Task: estimate the r2SCAN on r2SCAN+rVV10 geometries result for a C atom (in C8H21N3Ta; bonded to 2 H, N and C; one of 2 alike) of the adsorbed product of the step N-Ta(NtBu)(NEt2)2* + NH3 → N-Ta(NtBu)(NH2)(NEt2)* + HNEt2 (earlier: Ta(NtBu)(NEt2)3 binds at N-H and loses NEt2 as HNEt2) on β-Si3N4(0001) slab terminated by 6.0 NH2 and 6.0 NH per square nanometer of surface (adsorbed at a surface density of 0.67 × 10¹⁴ per cm²) (remark: the product may have lower forms).
Answer: C Bader charge (ground state) 0.42 e, Bader charge of C with the core hole (hole charge included) -0.73 e, adsorbate's uptake of Bader electrons in response to core ionisation (overstates the charge transfer) 0.11 and initial-state C 1s CLS range over like atoms (max − min) 0.16 eV

Task: estimate the r2SCAN on r2SCAN+rVV10 geometries result for a C atom (bonded to 3 F and I) of intact adsorbed CF3I on clean Cu(111) surface (adsorbed at a surface density of 1.14 × 10¹⁴ per cm²).
Answer: C Bader charge (ground state) 1.82 e, Bader charge of C with the core hole (hole charge included) 1.00 e and adsorbate's uptake of Bader electrons in response to core ionisation (overstates the charge transfer) 1.04

Task: estimate the r2SCAN on r2SCAN+rVV10 geometries result for a C atom (in C2F3O2; bonded to 2 O and C) of the adsorbed product of the step OH* + CF3COOH → O2CCF3* + H2O on hydroxylated SnO2(110) surface of rutile carrying 4.7 terminal plus 4.7 bridging OH per nm² (adsorbed at a surface density of 0.78 × 10¹⁴ per cm²) (remark: the product may have lower forms).
Answer: C Bader charge (ground state) 1.78 e

Task: estimate the r2SCAN on r2SCAN+rVV10 geometries result for a C atom (bonded to 2 H, N and C; one of 2 alike) of intact adsorbed SiH3(NEt2) on Ru(0001)-(2×2) with 0.25 ML of O in hcp sites (adsorbed at a surface density of 0.99 × 10¹⁴ per cm²) (remark: at best metastable, as a reacted form is lower).
Answer: C Bader charge (ground state) 0.40 e

Task: estimate the r2SCAN on r2SCAN+rVV10 geometries result for a C atom (bonded to 2 C and Co, and to Ir of the surface) of intact adsorbed dicobalt hexacarbonyl tert-butylacetylene on bare Ir(111) (coverage 0.63 per nm²) (remark: partly dissociated, with a bond stretched by over 18%; at best metastable, as a reacted form is lower).
Answer: C Bader charge (ground state) -0.22 e, Bader charge of C with the core hole (hole charge included) -0.98 e and adsorbate's uptake of Bader electrons in response to core ionisation (overstates the charge transfer) 1.05

Task: estimate the r2SCAN on r2SCAN+rVV10 geometries result for a C atom (in C8H24N4Ta; bonded to 3 H and N; one of 8 alike) of the adsorbed product of the step Ta(NMe2)5 → Ta(NMe2)4* + NMe2* on clean W(110) surface (adsorbed at a surface density of 0.88 × 10¹⁴ per cm²) (remark: the product may have lower forms).
Answer: C Bader charge (ground state) 0.28 e, Bader charge of C with the core hole (hole charge included) -0.81 e, adsorbate's uptake of Bader electrons in response to core ionisation (overstates the charge transfer) 0.69 and initial-state C 1s CLS range over like atoms (max − min) 0.33 eV

Q: What does r2SCAN on r2SCAN+rVV10 geometries give for a C atom (in a molecule with no bond to the surface; bonded to N and 2 C; C-N 1.37 Å, C-C 1.40 to 1.41 Å) of intact adsorbed benzotriazole on α-cristobalite SiO2(101) with 2.4 OSiMe3 and 2.4 OH per nm² (coverage 0.61 per nm²) (remark: one of several forms of this termination)?
A: The C Bader charge (ground state) is 0.45 e, the Bader charge of C with the core hole (hole charge included) is -0.82 e and the adsorbate's uptake of Bader electrons in response to core ionisation (overstates the charge transfer) is 0.08.

Task: estimate the r2SCAN on r2SCAN+rVV10 geometries result for a C atom (in C2H6GaO3; bonded to 3 H and O) of the adsorbed product of the step O-GaMe2* + O3 → O-GaMe(OOOMe)* (earlier: GaMe3 binds at O-H and loses Me as CH4) on hydroxylated β-Ga2O3(010), with 5.8 terminal OH and 5.8 bridging OH per nm² (coverage 0.73 per nm²) (remark: the product may have lower forms).
Answer: C Bader charge (ground state) 0.42 e, Bader charge of C with the core hole (hole charge included) -0.63 e and adsorbate's uptake of Bader electrons in response to core ionisation (overstates the charge transfer) 0.13